{"formula": "AuSn4Sb2", "sg": "C2/m", "xc": "r2SCAN", "volume [Å³ per atom]": 29}